HSE06 on r²SCAN geometries predicts that a Ga atom (bonded to 5 O; to 4 O without the defect; 3.68 Å from the defect) at interstitial H (charge -1; as H on metal; nearest metals Zn at 1.7 Å, In at 1.8 Å, Zn at 2.9 Å, Ga at 3.2 Å and In at 3.4 Å) in melt-quenched amorphous InGaZnO4 (quench rate 270 K/ps) (remark: such values missed their lab check; a learned potential made the glass; usually not the lowest form at this charge; includes a lasting rearrangement of the glass) has a ⁷¹Ga quadrupolar coupling constant C_Q of 16.5 MHz.

DD-r²SCAN + one-dimensional multiphonon theory with HSE06 coupling predicts that a vacant Hf site (Va_Hf) in HfO2 in Pca21 (total magnetic moment 0 μB for q = -2 and 1 μB for q = -3, metastable configuration at q = -2) (remark: a lower electronic state was found; one charge is never the lowest (negative U); one vibration describes it poorly; other routes probably dominate; such values missed their lab check badly, and real capture can be far faster) has a direct MPE hole capture cross section at 300 K (initial charge -3) of 1.6e-16 cm².

r²SCAN+rVV10 gives amorphous SiO2 bearing 4.1 Si-CH3 per nm², with adsorbed Si2H6 (molecular adsorption, coverage 0.69 nm⁻²) (remark: one small patch, and a learned potential made the glass) an E_def(surface) of 0.00 eV, an adsorbate deformation energy of 0.01 eV, a ΔE_int of the deformed adsorbate and slab of -0.42 eV and a non-local van der Waals contribution to the adsorption energy of -0.29 eV.

optB88-vdW//rev-vdW-DF2 gives the surface reaction CH3C(O)CHC(CH2)O(ads) + O(ads) → CH2C(O)CHC(CH2)O(ads) + OH(ads) on Ru(0001) (remark: the same calculation in rev-vdW-DF2 missed its lab check; the barrier may be too low, as DFT didn't follow the whole path) an activation energy relative to the separately adsorbed reactants of 1.18 eV.

HSE06 hybrid DFT predicts that hydrogen interstitial (H_i) in a-In-Ga-Zn-O with In:Ga:Zn = 1:3:6 (mean of the values at the individual sites) (remark: a learned potential made the glass; not checked against measurements; the RPA puts such levels lower in energy; some of its traps are shallow in r2SCAN, and may ionise in a larger cell) has an Ec − ε(+1/-1) of -0.43 eV and an energy separation EC − ET for the +1/-1 transition, each charge state having made any downhill hop of -0.44 eV.

DFT (PBEsol) gives the band of the Si-N stretch of NH2 bonded to Si (mixed with the motion of the slab's own bonds; one mode per cell) at the reacting site after the step N-H* + Hf(NEtMe)4 → N-Hf(NEtMe)3* + HNEtMe on β-Si3N4(0001) with NH2 and NH coverages of 6.0 and 6.0 nm⁻² (cell area 1.5 nm²) (remark: not checked against measurements; the product may have lower forms) an infrared intensity I⊥ (per cell, field perpendicular to the surface plane) of 5.2 km/mol.

r²SCAN+rVV10//rev-vdW-DF2 gives Co/Si-terminated CoSi(100) with adsorbed HCHO (remark: the same calculation in rev-vdW-DF2 missed its lab check on binding energies; the slab's lower magnetic state isn't used) a harmonic ΔG_ads at 200 °C, 10 Pa of -0.43 eV, a harmonic ΔG_ads at 300 °C, 10 Pa of -0.17 eV and a harmonic ΔG_ads at 400 °C, 10 Pa of 0.08 eV.

r2SCAN meta-GGA predicts that the fcc Rh(111) junction with an Si areal density of 3.6 × 10¹⁸ m⁻² between the two Rh leads (bottom layer named first, in-plane close-packed rows parallel, upper lead aligned with lower lead) (remark: an idealized interface; a lower structure may exist) has an areal Bader charge density of the Si of 2.7 e/nm².

transition-state theory on rev-vdW-DF2//r²SCAN+rVV10 gives the reaction AsH3(g) → AsH2* + H* (dissociative adsorption) at two neighbouring rebonded atoms at a step's foot (bare Ge and bare Ge) on otherwise H-covered Si(001)-2×1 with rebonded SB steps (4.73 nm² cell) (remark: r2SCAN+rVV10 missed its lab check on barriers) a log10 of the surface reaction rate constant in s⁻¹, starting from the adsorbed state, at 400 °C of 11.3, a log10 of the surface reaction rate constant in s⁻¹, starting from the adsorbed state, at 600 °C of 11.5, a log10 of the surface reaction rate constant in s⁻¹, starting from the adsorbed state, at 800 °C of 11.6 and a log10 of the surface reaction rate constant in s⁻¹, starting from the adsorbed state, at 1000 °C of 11.6.

RPBE gives Cr on Cu's site next to a vacancy of Cu in Cu in Fm-3m (in the lowest form on its migration path) (remark: a rival form or path lies close; the same calculation in PBEsol missed its lab check) a trace of the relaxation volume tensor of -0.4 Å3.

r2SCAN meta-GGA gives Fe at the Σ9 symmetric tilt boundary with GB plane (114) and tilt axis [1-10] in bcc Mo (1 solute atom per 0.84 nm²) (remark: this method missed its lab check) a min E_seg vs. substitutional solute in bulk Mo (E_seg < 0: segregation favored) of -0.80 eV.

RPBE//rev-vdW-DF2 predicts that CH3C(C)CH3 adsorbed on Ni(111) (remark: the same calculation in rev-vdW-DF2 missed its lab check) has a formation energy with CH4(g) and H2(g) as reference states of 4.18 eV.